Compound	Symmetry	Functional	Result
CaY2SnC	P4/mmm	r²SCAN	unscreened free-carrier plasma energy ħω_p 1.57 eV; minimum unscreened ħω_p over polarizations 1.49 eV; energy of the lowest-lying plasmon 12.90 eV; solar absorptance at zero transmittance 58 %; daylight transmission at 10 nm thickness 33 %; energy width ΔE of the hyperbolic window 0.00 eV
LaIrPtAl2	P4/nmm	r²SCAN	unscreened free-carrier plasma energy ħω_p 3.92 eV; minimum unscreened ħω_p over polarizations 3.22 eV; energy of the lowest-lying plasmon 14.32 eV; Q_LSP (−ε′/ε″) at 633 nm 0.11; solar absorptance at zero transmittance 43 %; daylight transmission at 10 nm thickness 26 %
SrPtZnSi2	I-4m2	r²SCAN	unscreened free-carrier plasma energy ħω_p 4.96 eV; energy of the lowest-lying plasmon 15.32 eV; solar absorptance at zero transmittance 47 %; daylight transmission at 10 nm thickness 33 %; energy width ΔE of the hyperbolic window 0.00 eV; average imaginary part of the interband relative permittivity (800–2500 nm) 21
Hf2Ru5InB2	P4/mbm	r²SCAN	unscreened free-carrier plasma energy ħω_p 3.43 eV; minimum unscreened ħω_p over polarizations 2.67 eV; energy of the lowest-lying plasmon 14.35 eV; solar absorptance at zero transmittance 49 %; daylight transmission at 10 nm thickness 24 %; energy width ΔE of the hyperbolic window 0.00 eV
Y3Ga3Ge2	Cmcm	r²SCAN	unscreened free-carrier plasma energy ħω_p 3.00 eV; minimum unscreened ħω_p over polarizations 2.92 eV; energy of the lowest-lying plasmon 14.63 eV; solar absorptance at zero transmittance 46 %; daylight transmission at 10 nm thickness 23 %; energy width ΔE of the hyperbolic window 0.00 eV
MgPd3Pt2	P21/m	r²SCAN	unscreened free-carrier plasma energy ħω_p 5.01 eV; minimum unscreened ħω_p over polarizations 3.71 eV; energy of the lowest-lying plasmon 21.86 eV; Q_LSP (−ε′/ε″) at 633 nm 0.75; solar absorptance at zero transmittance 28 %; daylight transmission at 10 nm thickness 25 %
Hf6C3ON2	C2/m	r²SCAN	unscreened free-carrier plasma energy ħω_p 5.16 eV; minimum unscreened ħω_p over polarizations 4.24 eV; energy of the lowest-lying plasmon 19.75 eV; Q_LSP (−ε′/ε″) at 633 nm 1.1; solar absorptance at zero transmittance 35 %; daylight transmission at 10 nm thickness 58 %
ordered NiGe0.5Si0.5	Pmn2_1	r²SCAN	unscreened free-carrier plasma energy ħω_p 5.30 eV; minimum unscreened ħω_p over polarizations 4.84 eV; energy of the lowest-lying plasmon 20.14 eV; solar absorptance at zero transmittance 45 %; daylight transmission at 10 nm thickness 21 %; energy width ΔE of the hyperbolic window 0.00 eV
Ca2Ni3Ga4	Fmmm	r²SCAN	unscreened free-carrier plasma energy ħω_p 3.62 eV; minimum unscreened ħω_p over polarizations 3.05 eV; energy of the lowest-lying plasmon 13.03 eV; Q_LSP (−ε′/ε″) at 633 nm 0.57; solar absorptance at zero transmittance 35 %; daylight transmission at 10 nm thickness 28 %
Mg3ZrPt4	Pmma	r²SCAN	unscreened free-carrier plasma energy ħω_p 4.41 eV; minimum unscreened ħω_p over polarizations 3.78 eV; energy of the lowest-lying plasmon 14.30 eV; Q_LSP (−ε′/ε″) at 633 nm 0.22; solar absorptance at zero transmittance 37 %; daylight transmission at 10 nm thickness 22 %
Ir4Cu2B3	Amm2	r²SCAN	unscreened free-carrier plasma energy ħω_p 5.24 eV; minimum unscreened ħω_p over polarizations 3.09 eV; solar absorptance at zero transmittance 45 %; daylight transmission at 10 nm thickness 24 %; energy width ΔE of the hyperbolic window 0.00 eV; average imaginary part of the interband relative permittivity (800–2500 nm) 22
Rh5Cu2SiB2	P4/mbm	r²SCAN	unscreened free-carrier plasma energy ħω_p 4.02 eV; minimum unscreened ħω_p over polarizations 2.71 eV; energy of the lowest-lying plasmon 21.65 eV; solar absorptance at zero transmittance 42 %; daylight transmission at 10 nm thickness 27 %; energy width ΔE of the hyperbolic window 0.00 eV
Ca4Pd2N	I4/mmm	r²SCAN	unscreened free-carrier plasma energy ħω_p 2.99 eV; minimum unscreened ħω_p over polarizations 2.24 eV; energy of the lowest-lying plasmon 5.82 eV; Q_LSP (−ε′/ε″) at 633 nm 0.10; solar absorptance at zero transmittance 56 %; daylight transmission at 10 nm thickness 37 %
CaAg4Ge2	Cmmm	r²SCAN	unscreened free-carrier plasma energy ħω_p 5.94 eV; minimum unscreened ħω_p over polarizations 5.16 eV; energy of the lowest-lying plasmon 11.08 eV; Q_LSP (−ε′/ε″) at 633 nm 0.55; solar absorptance at zero transmittance 37 %; daylight transmission at 10 nm thickness 36 %
ScHfIn	I4mm	r²SCAN	unscreened free-carrier plasma energy ħω_p 3.92 eV; minimum unscreened ħω_p over polarizations 2.15 eV; energy of the lowest-lying plasmon 13.41 eV; solar absorptance at zero transmittance 45 %; daylight transmission at 10 nm thickness 22 %; energy width ΔE of the hyperbolic window 0.13 eV
MoCrMn4	F-43m	r²SCAN	unscreened free-carrier plasma energy ħω_p 1.74 eV; energy of the lowest-lying plasmon 9.67 eV; solar absorptance at zero transmittance 41 %; daylight transmission at 10 nm thickness 16 %; average imaginary part of the interband relative permittivity (800–2500 nm) 45
Mg2RhPt3Si4	P-4m2	r²SCAN	unscreened free-carrier plasma energy ħω_p 4.71 eV; minimum unscreened ħω_p over polarizations 3.55 eV; energy of the lowest-lying plasmon 19.12 eV; Q_LSP (−ε′/ε″) at 633 nm 0.27; solar absorptance at zero transmittance 38 %; daylight transmission at 10 nm thickness 26 %
Zr4PdAl	I422	r²SCAN	unscreened free-carrier plasma energy ħω_p 2.46 eV; minimum unscreened ħω_p over polarizations 2.03 eV; energy of the lowest-lying plasmon 16.00 eV; Q_LSP (−ε′/ε″) at 633 nm 0.33; solar absorptance at zero transmittance 36 %; daylight transmission at 10 nm thickness 25 %
SrMgZnSn2	I-4m2	r²SCAN	unscreened free-carrier plasma energy ħω_p 2.76 eV; minimum unscreened ħω_p over polarizations 2.69 eV; energy of the lowest-lying plasmon 11.99 eV; solar absorptance at zero transmittance 49 %; daylight transmission at 10 nm thickness 16 %; energy width ΔE of the hyperbolic window 0.00 eV
Sc2Ni4Ga3	Cmce	r²SCAN	unscreened free-carrier plasma energy ħω_p 3.54 eV; minimum unscreened ħω_p over polarizations 3.17 eV; energy of the lowest-lying plasmon 14.79 eV; Q_LSP (−ε′/ε″) at 633 nm 0.28; solar absorptance at zero transmittance 39 %; daylight transmission at 10 nm thickness 29 %
YMg2Al9	R-3m	r²SCAN	unscreened free-carrier plasma energy ħω_p 6.00 eV; minimum unscreened ħω_p over polarizations 5.89 eV; energy of the lowest-lying plasmon 14.49 eV; Q_LSP (−ε′/ε″) at 633 nm 0.69; solar absorptance at zero transmittance 21 %; daylight transmission at 10 nm thickness 11 %
Sc2PtB6	Pbam	r²SCAN	unscreened free-carrier plasma energy ħω_p 2.29 eV; minimum unscreened ħω_p over polarizations 2.09 eV; energy of the lowest-lying plasmon 20.71 eV; solar absorptance at zero transmittance 49 %; daylight transmission at 10 nm thickness 30 %; energy width ΔE of the hyperbolic window 0.00 eV
LaIr4Zn	P-6m2	r²SCAN	unscreened free-carrier plasma energy ħω_p 3.40 eV; minimum unscreened ħω_p over polarizations 2.71 eV; energy of the lowest-lying plasmon 14.24 eV; Q_LSP (−ε′/ε″) at 633 nm 0.22; solar absorptance at zero transmittance 37 %; daylight transmission at 10 nm thickness 20 %
Mg5Ag2	Ibam	r²SCAN	unscreened free-carrier plasma energy ħω_p 6.66 eV; minimum unscreened ħω_p over polarizations 6.45 eV; energy of the lowest-lying plasmon 9.54 eV; Q_LSP (−ε′/ε″) at 633 nm 1.7; solar absorptance at zero transmittance 16 %; daylight transmission at 10 nm thickness 25 %
Ta2NbC3	Immm	r²SCAN	unscreened free-carrier plasma energy ħω_p 7.52 eV; minimum unscreened ħω_p over polarizations 7.08 eV; energy of the lowest-lying plasmon 18.27 eV; Q_LSP (−ε′/ε″) at 633 nm 0.75; solar absorptance at zero transmittance 33 %; daylight transmission at 10 nm thickness 45 %
Nd2Ru3Ge5	Ibam	r²SCAN	unscreened free-carrier plasma energy ħω_p 1.53 eV; minimum unscreened ħω_p over polarizations 0.97 eV; energy of the lowest-lying plasmon 17.30 eV; solar absorptance at zero transmittance 51 %; daylight transmission at 10 nm thickness 26 %; energy width ΔE of the hyperbolic window 0.00 eV
Ca4Ga3Si	Pmm2	r²SCAN	unscreened free-carrier plasma energy ħω_p 3.01 eV; minimum unscreened ħω_p over polarizations 1.90 eV; energy of the lowest-lying plasmon 12.42 eV; solar absorptance at zero transmittance 53 %; daylight transmission at 10 nm thickness 30 %; energy width ΔE of the hyperbolic window 0.02 eV
Hf4CuInC2	P-6m2	r²SCAN	unscreened free-carrier plasma energy ħω_p 3.56 eV; minimum unscreened ħω_p over polarizations 1.85 eV; energy of the lowest-lying plasmon 15.20 eV; Q_LSP (−ε′/ε″) at 633 nm 0.11; solar absorptance at zero transmittance 46 %; daylight transmission at 10 nm thickness 39 %
SrLa2Se3	Immm	r2SCAN+rVV10	unscreened free-carrier plasma energy ħω_p 4.25 eV; minimum unscreened ħω_p over polarizations 3.48 eV; energy of the lowest-lying plasmon 11.32 eV; solar absorptance at zero transmittance 55 %; daylight transmission at 10 nm thickness 74 %; energy width ΔE of the hyperbolic window 0.00 eV
Ag12In3Sn	P4/mmm	r²SCAN	unscreened free-carrier plasma energy ħω_p 7.63 eV; minimum unscreened ħω_p over polarizations 7.27 eV; Q_LSP (−ε′/ε″) at 633 nm 3.1; solar absorptance at zero transmittance 16 %; daylight transmission at 10 nm thickness 40 %; energy width ΔE of the hyperbolic window 0.00 eV
CaCu5-type GdFe5	P6/mmm	r²SCAN	unscreened free-carrier plasma energy ħω_p 4.23 eV; minimum unscreened ħω_p over polarizations 4.12 eV; energy of the lowest-lying plasmon 8.63 eV; Q_LSP (−ε′/ε″) at 633 nm 0.02; solar absorptance at zero transmittance 42 %; daylight transmission at 10 nm thickness 24 %
CaMg2Au2	I4/mmm	r²SCAN	unscreened free-carrier plasma energy ħω_p 6.08 eV; energy of the lowest-lying plasmon 9.17 eV; Q_LSP (−ε′/ε″) at 633 nm 1.1; solar absorptance at zero transmittance 23 %; daylight transmission at 10 nm thickness 35 %; energy width ΔE of the hyperbolic window 0.00 eV